DFT results

| crystal | case | theory | remark | reverse reaction barrier [eV] |
|---|---|---|---|---|
| an O vacancy near the interface of amorphous Al2O3 on amorphous In3GaZn2O8 | 0.6 Å into the amorphous In3GaZn2O8 from interface 2, total charge +2, reaction: H in the O vacancy + H on a nearby anion → the vacancy + H2 | r2SCAN | one path at one site in one model; the end was held apart, and is no minimum; a doubtful saddle; no saddle lies above both ends; not checked against measurements | 0.00 |